| Formula | Symmetry | Case | Functional | Remark | Result |
|---|---|---|---|---|---|
| ordered Ba$_{0.875}$Ca$_{0.125}$ | #225 | - | HSE06 | - | near-Fermi-level density of states (DOS, window half-width ≈ 0.4 eV) 1.416 states/eV per atom |
| Ga$_2$Fe$_2$YC | #123 | Lu incorporated on the Y sublattice (Lu$_{\mathrm{Y}}$), substitution level 1/4 | r2SCAN | - | ΔE$_{sub}$ 0.21 eV |
| Pd$_9$Ca$_3$B$_2$Ge | #147 | Sc incorporated on the Ca sublattice (Sc$_{\mathrm{Ca}}$) (12-fold site), substitution level 1/9 | HSE03 | - | near-Fermi-level density of states (DOS, window half-width ≈ 0.4 eV) 0.293 states/eV per atom |
| Sr2IrNi | R3m | neutral Sr vacancy (site 2 of 2), 28-atom cell, from the pure elements | r2SCAN+rVV10 | doubtful: it includes the strain energy of another functional's geometry | formation energy 2.96 eV |
| Ni$_3$Pt$_4$Co$_3$Fe$_6$ | #65 | Cr incorporated on the Fe sublattice (Cr$_{\mathrm{Fe}}$) (next to 2 Co, 4 Fe, 2 Ni and 4 Pt), substitution level 1/12 | HSEsol | - | near-Fermi-level density of states (DOS, window half-width ≈ 0.4 eV) 0.282 states/eV per atom; spin polarisation in the vicinity of the Fermi level -29.65 %; cell spin magnetic moment 59.55 μB; largest local spin magnetic moment μ$_{spin}$ 3.483 μB |
| Au$_6$SrBa$_2$ | #162 | neutral Ba vacancy (V$_{\mathrm{Ba}}$), relative to the pure elements, supercell of 27 atoms | r2SCAN | - | formation energy 3.60 eV |
| GaLaSe$_2$ | #63 | (110) surface plane, slab thickness = 8.2 Å | HSE06 | - | ionization potential (IP) 4.07 eV |
| TiS | P-6m2 | Re substituting for Ti, 1 in 18 | r2SCAN+SOC | - | near-Fermi-level density of states (DOS, window half-width ≈ 0.4 eV) 0.376 states/eV per atom |
| Ni$_5$Fe$_4$Mn | #83 | (110) surface plane, slab thickness = 15.6 Å | r2SCAN | - | theoretical bandgap energy 0.00 eV |
| CuAu-ordered CuInS2 | P-4m2 | Cd substituting for In, 1 in 8 | PBEsol | - | theoretical electronic gap between occupied and empty levels 0.000 eV |
| ordered HgSn$_2$Te$_{0.5}$S$_{0.5}$Se$_2$ | #65 | - | LDA | - | theoretical bandgap energy 0.00 eV |
| ordered W$_{0.75}$Mo$_{0.25}$ | #225 | neutral Mo antisite on the W site (Mo$_{\mathrm{W}}$) (next to 4 Mo and 4 W), supercell size: 32 atoms | HSE06 | doubtful | near-Fermi-level density of states (DOS, window half-width ≈ 0.4 eV) 0.393 states/eV per atom |
| ordered SrPtAl$_{0.5}$Ga$_{1.5}$Si | #5 | - | PET-OMat-S (machine-learned potential) | - | bulk modulus B$_0$ 80 GPa |
| Fe$_{10}$Si | #12 | (100) surface plane, slab thickness = 14.9 Å | HSE06 | doubtful: it includes the strain energy of another functional's geometry | surface energy γ 2.05 J/m² |
| Mn2Au3Al | P4mm | (110) surface, 9.5 Å film | r2SCAN | - | near-Fermi-level density of states (DOS, window half-width ≈ 0.2 eV) 0.350 states/eV per atom; spin polarisation in the vicinity of the Fermi level -12.86 %; largest local spin magnetic moment μ$_{spin}$ 4.363 μB |
| Ir$_3$W | #221 | (111) surface plane, slab thickness = 8.9 Å | r2SCAN+rVV10 | doubtful: it includes the strain energy of another functional's geometry | surface energy γ 2.84 J/m² |